Simulation summary

stannite-type Cu₂HgSiTe₄ by HSE06 hybrid DFT => theoretical energy gap 0.88 eV
Zn3SiP2Se2 in P-4m2 by HSE06 hybrid DFT => theoretical energy gap 1.45 eV
KNaMg2H2F4 in Cmmm by HSE06 hybrid DFT => theoretical energy gap 6.95 eV
Cs₂Se₂S in Pmc2₁, orthorhombic by HSE06 hybrid DFT => theoretical energy gap 1.87 eV
KHg₂NbMo₂Te₂Se₄ in Cm, monoclinic by HSE06 hybrid DFT => theoretical energy gap 0.72 eV
AgCuAl₂Te₄ in I4̄, tetragonal by HSE06 hybrid DFT => theoretical energy gap 2.13 eV
beta-MnB by r2SCAN meta-GGA => theoretical energy gap 0.00 eV [experiment: band gap = 0 eV (a metal, no gap)]
SrPb(BO₃)₂ in R3̄, rhombohedral by HSE06 hybrid DFT => theoretical energy gap 3.63 eV
VOF in Pnma, orthorhombic by r²SCAN+U => theoretical energy gap 0.98 eV
Tl₅Fe₈Te₁₀ in I4/m, tetragonal by r2SCAN meta-GGA => theoretical energy gap 0.00 eV
Cu₂CdSiO₄ in I4̄2m, tetragonal by r2SCAN meta-GGA => theoretical energy gap 0.00 eV
La₃YN₄ in I4̄3m, cubic by HSE06 hybrid DFT => theoretical energy gap 0.86 eV
OF in C2, monoclinic by HSE06 hybrid DFT => theoretical energy gap 5.11 eV
ZnSi3P2 in Cmc21 by HSEsol => theoretical energy gap 1.11 eV
ScBN2 in R-3m by HSE06 hybrid DFT => theoretical energy gap 3.31 eV
BaMg₅As₄ in P3̄m1, trigonal by r2SCAN meta-GGA => theoretical energy gap 1.14 eV
MnAl₂Sb₂Te in P3m1, trigonal by HSE06 hybrid DFT => theoretical energy gap 1.28 eV
RhIrSe₃ in R32, rhombohedral by HSE06 hybrid DFT => theoretical energy gap 0.64 eV
CsInO₂ in Pbca, orthorhombic by r2SCAN meta-GGA => theoretical energy gap 2.54 eV
KBaInMoO₆ in F4̄3m, cubic by HSE06 hybrid DFT => theoretical energy gap 3.64 eV
CsBa₂Pd₂Si₁₅ in F4̄3m, cubic by r²SCANh => theoretical energy gap 0.00 eV
Li₂Zr₃N₄ in P3̄m1, trigonal by r2SCAN meta-GGA => theoretical energy gap 0.00 eV
K2CdSiTe2Se2 in Fmm2 by HSE06 hybrid DFT => theoretical energy gap 2.40 eV
ZrSnO₄ in Pmmm, orthorhombic by DD-r²SCANH with spin-orbit coupling => theoretical energy gap 4.65 eV
ordered In₀.₅Al₀.₅As in R3m, rhombohedral by HSE06 hybrid DFT => theoretical energy gap 1.32 eV
Zn2AuGaTe4 in I-42m by HSE06 hybrid DFT => theoretical energy gap 1.31 eV
Mg₃InGaSn₃Sb₈ in P4̄, tetragonal by HSE06 hybrid DFT => theoretical energy gap 0.50 eV
NaIO₃ in R3c, rhombohedral by r2SCAN meta-GGA => theoretical energy gap 3.19 eV
NaPrSnSe3 in P3m1 by HSE06 hybrid DFT (remark: 4f levels left out) => theoretical energy gap 1.65 eV
BaB₃N₃F₂ in P321, trigonal by HSE06 hybrid DFT => theoretical energy gap 5.88 eV
Ba3CaAlO4(AsO4) in Pc by HSE06 hybrid DFT => theoretical energy gap 4.87 eV
Cs₇NbBi₄ in Pmn2₁, orthorhombic by r2SCAN meta-GGA => theoretical energy gap 0.87 eV